HSE06, as a correction to r²SCAN+rVV10 run on (11-1)-oriented monoclinic LuYO4 surface (space group Cm, monoclinic) finished: ionisation energy by HSE06 = 6.67 eV, electron affinity by HSE06 = 0.82 eV